At the ωB97X-D3(BJ) level, the product complex of the gas-phase silylation MoOF4 + SiH2Cl2 → MoO(SiHCl2)F3 + HF (singlet) shows a molybdenum–fluorine distance for the bond that the reaction cleaves of 2.49 Å, a Mayer bond order (MBO) of the Mo–F bond cleaved during the reaction of 0.22, a hydrogen–silicon distance for the bond that the reaction cleaves of 2.87 Å, a Mayer bond order (MBO) of the H–Si bond cleaved during the reaction of 0.00, a r(Mo–Si) for the bond made in the reaction of 2.57 Å and a Mo–Si Mayer BO (bond made in the reaction) of 0.88. According to r²SCAN, Ag diffusing by the vacancy mechanism in IrSi in Pnma, #62 (at a Si lattice site with a paired Si vacancy, cell axes ordered b < a < c) (remark: this method missed its lab check) has a diffusion activation energy at constant vacancy concentration of 0.56 eV. According to rev-vdW-DF2, the band of the antisymmetric Hf-O stretch of O bonded to three Hf (mixed with the antisymmetric Hf-O stretch of O bonded to two Hf; skeletal bend at Hf bonded to seven O; one mode per cell) at the reacting site after the step (O)2HfCl2* + H2O → (O)2HfCl(OH)* + HCl (earlier: HfCl4 binds at O-H and loses Cl as HCl, then the grafted group loses Cl as HCl to another O-H) on hydroxylated m-HfO2(-111) with 2.3 terminal and 2.3 bridging OH groups per nm² (1.3 nm² supercell) (remark: the product may have lower forms) has a mean length of the bonds involved in the stretch of 1.961 Å. At the binary-encounter-Bethe (BEB) theory on Hartree-Fock orbitals with an ωB97M-V threshold level, gaseous AsH2(hmds) (name: (bis(trimethylsilyl)amino)arsine) (remark: not checked against measurements) shows a total electron-impact ionization cross section at 10 eV of 0.298 Å², a total electron-impact ionization cross section at 12 eV of 1.14 Å², a total electron-impact ionization cross section at 15 eV of 3.71 Å², a total electron-impact ionization cross section at 20 eV of 10.8 Å², a total electron-impact ionization cross section at 30 eV of 20.7 Å² and a total electron-impact ionization cross section at 50 eV of 28.5 Å². At the r²SCAN level, interstitial K in rhombohedral YOF in R-3m (remark: this charge state isn't settled) shows a closest potassium–fluorine distance, charge state -2 of 2.35 Å and a closest potassium–fluorine distance, charge state -3 of 2.35 Å. According to PBEsol, one Sn adatom on a single-layer h-BN sheet (remark: the same calculation in r2SCAN+rVV10 missed its lab check on metal adatoms) has an adatom adsorption energy, E_ads = E(slab+atom) − E(slab) − E(atom) of -0.490 eV. According to r2SCAN with HSE06 band edges, a C substitutional on O in MgAl2O4 spinel (remark: an unsure finite-size correction; the host's gap may be too narrow) has a (6+/4+) defect level above the top of the valence band of 1.18 eV and a (6+/4+) defect level below the bottom of the conduction band of 6.00 eV. At the HSE06 level, an O-vacancy center plus extra H in the near-interface region of the SiO2/Si(001) structure (at a depth of 0.3 Å in the Si from interface 1) (remark: one site in one model; its depth differs with its charge; this method missed its lab check) shows a (+1/0) charge transition level above the Si VBM of 0.71 eV and a (0/-1) charge transition level above the Si VBM of 0.97 eV.